Computed values

We ran vdW-DF2 on (2,4-dimethylpentadienyl)(ethylcyclopentadienyl)ruthenium adsorbed on bare Mo(110) (associative (non-dissociative) adsorption at 0.89 nm⁻²) (remark: partly dissociated, with a bond stretched by over 18%) and found that its min. d(Ru–Mo), adsorbate Ru to surface Mo is 2.77 Å.
We ran rev-vdW-DF2 on tricarbonyl(2,3-dimethylbutadiene)ruthenium adsorbed on bare β-Mo2N(001) (associative (non-dissociative) adsorption at 0.69 nm⁻²) (remark: partly dissociated, with a bond stretched by over 18%; the surface is metastable, as it has a lower form) and found that its min. d(Ru–Mo), adsorbate Ru to surface Mo is 2.63 Å.